Calculations on TiSnPbSrO6 (I-4, No. 82) (+1.5% (100) biaxial strain) with LDA (remark: doubtful) yield a m_e* of 0.60 m₀.
With PBE+D3(BJ), we obtain for ordered AlAs0.25Sb0.75 (I-42m, No. 121) ((001) plane strained biaxially by +2.4%, remaining dimensions unchanged) a m_e* of 0.10 m₀.
Calculations on Sn3TiS8 (R-3m, No. 166) with PBEsol yield a m_e* of 0.63 m₀.
With r2SCAN, we obtain for PbCdSSe (P3m1) (+0.5% uniaxial strain along [11-20]) (remark: doubtful) a m_e* of 0.28 m₀.
Calculations on Te3MoO12 (R-3, No. 148) ((0001) plane strained biaxially by +1%, remaining dimensions unchanged) with PBE yield a m_e* of 0.62 m₀.
With r2SCAN+D3(BJ), we obtain for ordered W0.5Mo0.5S0.75Se1.25 (Cm, No. 8) (-1% (100) biaxial strain) (remark: doubtful) a m_e* of 0.54 m₀.
With r2SCAN+D4, we obtain for Cd2SSe (R3m) (remark: doubtful: the differences between the cells may be largely numerical noise or rounding) a m_e* of 0.12 m₀.
Calculations on ordered MoS1.5Se0.5 (P21/m, No. 11) (+1.5% [010] uniaxial strain) with GFN1-xTB (tight binding) (remark: doubtful: it relaxed to a cell whose proportions differ from the given one's by over 8%) yield a m_e* of 0.83 m₀.